Calculated properties

Formula & Case & Method & Remark & Result \\
\hline
low-density amorphous InGaZnO$_4$ (5.24 g/cm³) & O atom (neighbours Ga at 1.80 Å (which has 4 O), Zn at 1.95 Å (4 O), Ga at 1.95 Å (5 O)), defect-free, melt-quenched sample 2, broadened by 1 eV, energy scale aligned to the experimental peak of ZnO & r2SCAN with half a core hole & not checked against measurements; a learned potential made the glass & X-ray absorption cross section at the single peak of the oxygen K edge 1.41 Mb \\
a-Ga$_2$O$_3$ & O atom (of a hydroxyl; neighbours Ga at 1.86 Å (which has 4 O), Ga at 1.96 Å (5 O); H at 0.994 Å; 0.99 Å from the defect) at interstitial H (charge +1; as a hydroxyl; nearest metals Ga at 2.4 Å, Ga at 2.5 Å, Ga at 2.6 Å, Ga at 2.7 Å and Ga at 3.2 Å), broadening = 1 eV, energy calibrated to expt. ZnO peak & LAK with a full core hole on r2SCAN geometries & not checked against measurements; a learned potential made the glass & σ$_{peak}$ (O K-edge absorption, 1st of 2 peaks) 1.14 Mb; O K-edge XAS peak cross-section (peak 2 of 2) 1.40 Mb \\
amorphous In-Ga-Zn-O (In:Ga:Zn = 4:1:1) & O atom (neighbours Zn at 1.98 Å (which has 5 O), In at 2.13 Å (4 O), In at 2.16 Å (6 O), In at 2.22 Å (6 O); 2.96 Å from the defect) at an O vacancy (charge 0; the missing O was bonded to 2 In, 1 Ga and 1 Zn; nearest metals Ga at 1.3 Å, In at 2.0 Å, In at 2.4 Å, Zn at 2.5 Å and In at 3.5 Å), broadening = 1 eV, energy calibrated to expt. ZnO peak & r2SCAN with a full core hole & not checked against measurements; a learned potential made the glass & σ$_{peak}$ (O K-edge absorption, 1st of 6 peaks) 0.71 Mb; O K-edge XAS peak cross-section (peak 2 of 6) 0.86 Mb; peak absorption cross section σ$_{peak}$ at the oxygen K edge (3rd peak out of 6) 0.77 Mb; σ$_{peak}$ (O K-edge, peak 4 of 6) 0.67 Mb; σ$_{peak}$ (O K-edge, peak 5 of 6) 0.56 Mb; σ$_{peak}$ (O K-edge, peak 6 of 6) 0.49 Mb \\
a-InZnO (In:Zn = 1:1) & O atom (neighbours Zn at 1.94 Å (which has 4 O), Zn at 1.97 Å (4 O), In at 2.13 Å (6 O); 2.43 Å from the defect) at an O vacancy (charge +2; the missing O was bonded to 4 In; nearest metals In at 2.1 Å, In at 2.3 Å, In at 2.3 Å, In at 2.6 Å and Zn at 3.0 Å), broadening = 1 eV, energy calibrated to expt. ZnO peak & LAK with a full core hole on r2SCAN geometries & not checked against measurements; a learned potential made the glass & σ$_{peak}$ (O K-edge absorption, 1st of 4 peaks) 0.72 Mb; O K-edge XAS peak cross-section (peak 2 of 4) 0.68 Mb; peak absorption cross section σ$_{peak}$ at the oxygen K edge (3rd peak out of 4) 0.85 Mb; σ$_{peak}$ (O K-edge, peak 4 of 4) 0.41 Mb \\
amorphous In-Ga-Zn oxide (In:Ga:Zn = 3:1:2) & O atom (neighbours Ga at 1.90 Å (which has 4 O), Zn at 1.96 Å (3 O), Zn at 2.08 Å (4 O), In at 2.26 Å (5 O); 2.98 Å from the defect) at an O vacancy (charge +2; the missing O was bonded to 1 In and 2 Zn; nearest metals Zn at 2.2 Å, In at 2.6 Å, Zn at 2.9 Å, Zn at 3.2 Å and In at 3.2 Å), 1 eV broadening, energy scale calibrated to ZnO's measured peak & r2SCAN with half a core hole & not checked against measurements; a learned potential made the glass & σ$_{peak}$ (O K-edge absorption, 1st of 2 peaks) 1.15 Mb; O K-edge XAS peak cross-section (peak 2 of 2) 1.21 Mb \\
amorphous In-Ga-Zn oxide (In:Ga:Zn = 2:1:1) & O atom (neighbours Ga at 1.82 Å (which has 4 O), Ga at 1.87 Å (6 O), In at 2.20 Å (6 O)), defect-free, quenched sample 4, 1 eV broadening, energy scale calibrated to ZnO's measured peak & r2SCAN with half a core hole & not checked against measurements; a learned potential made the glass & σ$_{peak}$ (O K-edge absorption, 1st of 3 peaks) 0.99 Mb; O K-edge XAS peak cross-section (peak 2 of 3) 0.87 Mb; peak absorption cross section σ$_{peak}$ at the oxygen K edge (3rd peak out of 3) 1.03 Mb \\
amorphous In-Ga-Zn-O (In:Ga:Zn = 1:2:1) & O atom (neighbours Ga at 1.83 Å (which has 4 O), Ga at 1.86 Å (5 O), In at 2.13 Å (5 O)), defect-free, melt-quenched sample 3, broadened by 1 eV, energy scale aligned to the experimental peak of ZnO & r2SCAN with half a core hole & not checked against measurements; a learned potential made the glass & σ$_{peak}$ (O K-edge absorption, 1st of 2 peaks) 1.09 Mb; O K-edge XAS peak cross-section (peak 2 of 2) 1.21 Mb \\
amorphous In-Ga-Zn oxide (In:Ga:Zn = 1:1:2) & O atom (neighbours Ga at 1.83 Å (which has 4 O), Zn at 1.87 Å (4 O), Zn at 1.93 Å (4 O)), defect-free, quenched sample 4, 1 eV broadening, energy scale calibrated to ZnO's measured peak & r2SCAN with half a core hole & not checked against measurements; a learned potential made the glass & X-ray absorption cross section at the single peak of the oxygen K edge 1.23 Mb \\
amorphous In-Ga oxide (In:Ga = 3:1) & O atom (neighbours In at 2.07 Å (which has 5 O), In at 2.10 Å (5 O), In at 2.43 Å (6 O), In at 2.43 Å (6 O)), defect-free, quenched sample 3, 1 eV broadening, energy scale calibrated to ZnO's measured peak & LAK with a full core hole on r2SCAN geometries & not checked against measurements; a learned potential made the glass & σ$_{peak}$ (O K-edge absorption, 1st of 3 peaks) 1.15 Mb; O K-edge XAS peak cross-section (peak 2 of 3) 0.60 Mb; peak absorption cross section σ$_{peak}$ at the oxygen K edge (3rd peak out of 3) 0.37 Mb \\
a-InGaO (In:Ga = 1:1) & O atom (neighbours Ga at 1.86 Å (which has 4 O), In at 2.23 Å (6 O), In at 2.31 Å (5 O), In at 2.31 Å (6 O)), defect-free, melt-quenched sample 3, broadened by 1 eV, energy scale aligned to the experimental peak of ZnO & r2SCAN with half a core hole & not checked against measurements; a learned potential made the glass & σ$_{peak}$ (O K-edge absorption, 1st of 2 peaks) 1.01 Mb; O K-edge XAS peak cross-section (peak 2 of 2) 1.15 Mb \\
amorphous In-Ga-Zn-O (In:Ga:Zn = 2:1:2) & O atom (neighbours Ga at 1.85 Å (which has 4 O), Ga at 1.87 Å (4 O), Zn at 2.09 Å (3 O); 3.16 Å from the defect) at an O vacancy (charge 0; the missing O was bonded to 1 In, 1 Ga and 2 Zn; nearest metals Zn at 1.6 Å, Ga at 1.8 Å, Zn at 1.8 Å, In at 2.9 Å and Zn at 3.4 Å), broadening = 1 eV, energy calibrated to expt. ZnO peak & LAK with a full core hole on r2SCAN geometries & not checked against measurements; a learned potential made the glass & σ$_{peak}$ (O K-edge absorption, 1st of 4 peaks) 0.96 Mb; O K-edge XAS peak cross-section (peak 2 of 4) 1.05 Mb; peak absorption cross section σ$_{peak}$ at the oxygen K edge (3rd peak out of 4) 0.94 Mb; σ$_{peak}$ (O K-edge, peak 4 of 4) 0.39 Mb \\
amorphous In-Ga-Zn oxide (In:Ga:Zn = 1:3:6) & mean spectrum of 8 random O atoms, defect-free, quenched sample 4, 1 eV broadening, energy scale calibrated to ZnO's measured peak & r2SCAN with a full core hole & not checked against measurements; a learned potential made the glass & X-ray absorption cross section at the single peak of the oxygen K edge 0.93 Mb \\
amorphous In-Ga-Zn-O (In:Ga:Zn = 1:1:4) & O atom (neighbours Ga at 1.85 Å (which has 4 O), Zn at 1.90 Å (4 O), Zn at 1.97 Å (4 O)), defect-free, melt-quenched sample 2, broadened by 1 eV, energy scale aligned to the experimental peak of ZnO & r2SCAN with half a core hole & not checked against measurements; a learned potential made the glass & σ$_{peak}$ (O K-edge absorption, 1st of 2 peaks) 1.45 Mb; O K-edge XAS peak cross-section (peak 2 of 2) 0.59 Mb \\
amorphous In-Zn oxide (In:Zn = 1:3) & O atom (neighbours Zn at 2.04 Å (which has 4 O), In at 2.15 Å (5 O), In at 2.18 Å (5 O), In at 2.26 Å (6 O)), defect-free, quenched sample 4, 1 eV broadening, energy scale calibrated to ZnO's measured peak & r2SCAN with half a core hole & not checked against measurements; a learned potential made the glass & σ$_{peak}$ (O K-edge absorption, 1st of 3 peaks) 1.31 Mb; O K-edge XAS peak cross-section (peak 2 of 3) 0.95 Mb; peak absorption cross section σ$_{peak}$ at the oxygen K edge (3rd peak out of 3) 0.41 Mb \\
amorphous In-Ga-Zn-O (In:Ga:Zn = 10:1:1) & O atom (of a hydroxyl; neighbours In at 2.24 Å (which has 5 O), In at 2.29 Å (6 O), In at 2.34 Å (6 O); H at 0.974 Å; 0.97 Å from the defect) at interstitial H (charge +1; as a hydroxyl; nearest metals In at 2.6 Å, In at 2.7 Å, In at 2.8 Å, Ga at 3.0 Å and In at 3.2 Å), broadening = 1 eV, energy calibrated to expt. ZnO peak & r2SCAN with half a core hole & not checked against measurements; a learned potential made the glass & σ$_{peak}$ (O K-edge absorption, 1st of 2 peaks) 1.32 Mb; O K-edge XAS peak cross-section (peak 2 of 2) 0.91 Mb \\
amorphous In-Ga-Zn-O (In:Ga:Zn = 5:1:3) & O atom (neighbours Ga at 1.89 Å (which has 4 O), Zn at 2.02 Å (4 O), In at 2.24 Å (6 O), In at 2.42 Å (5 O); 2.7 Å from the defect) at an O vacancy (charge 0; the missing O was bonded to 4 In; nearest metals In at 1.7 Å, In at 1.9 Å, In at 2.1 Å, In at 2.6 Å and Zn at 3.2 Å), broadening = 1 eV, energy calibrated to expt. ZnO peak & r2SCAN with a full core hole & not checked against measurements; a learned potential made the glass; it may ionize in a larger cell & σ$_{peak}$ (O K-edge absorption, 1st of 2 peaks) 0.97 Mb; O K-edge XAS peak cross-section (peak 2 of 2) 0.95 Mb \\
amorphous In-Ga-Zn-O (In:Ga:Zn = 4:2:3) & O atom (neighbours Zn at 1.95 Å (which has 4 O), Ga at 1.99 Å (5 O), In at 2.10 Å (5 O)), defect-free, melt-quenched sample 2, broadened by 1 eV, energy scale aligned to the experimental peak of ZnO & LAK with a full core hole on r2SCAN geometries & not checked against measurements; a learned potential made the glass & σ$_{peak}$ (O K-edge absorption, 1st of 4 peaks) 0.97 Mb; O K-edge XAS peak cross-section (peak 2 of 4) 0.60 Mb; peak absorption cross section σ$_{peak}$ at the oxygen K edge (3rd peak out of 4) 0.39 Mb; σ$_{peak}$ (O K-edge, peak 4 of 4) 0.37 Mb \\
amorphous In-Ga-Zn oxide (In:Ga:Zn = 1:3:2) & O atom (neighbours Ga at 1.85 Å (which has 4 O), Ga at 1.89 Å (4 O), Zn at 1.98 Å (4 O)), defect-free, quenched sample 1, 1 eV broadening, energy scale calibrated to ZnO's measured peak & LAK with a full core hole on r2SCAN geometries & not checked against measurements; a learned potential made the glass & σ$_{peak}$ (O K-edge absorption, 1st of 3 peaks) 1.44 Mb; O K-edge XAS peak cross-section (peak 2 of 3) 0.53 Mb; peak absorption cross section σ$_{peak}$ at the oxygen K edge (3rd peak out of 3) 0.36 Mb \\
a-In$_2$O$_3$ & O atom (neighbours In at 2.08 Å (which has 5 O), In at 2.15 Å (5 O), In at 2.22 Å (5 O)), defect-free, melt-quenched sample 3, broadened by 1 eV, energy scale aligned to the experimental peak of ZnO & r2SCAN with a full core hole & not checked against measurements; a learned potential made the glass & σ$_{peak}$ (O K-edge absorption, 1st of 4 peaks) 1.07 Mb; O K-edge XAS peak cross-section (peak 2 of 4) 0.67 Mb; peak absorption cross section σ$_{peak}$ at the oxygen K edge (3rd peak out of 4) 0.42 Mb; σ$_{peak}$ (O K-edge, peak 4 of 4) 0.39 Mb \\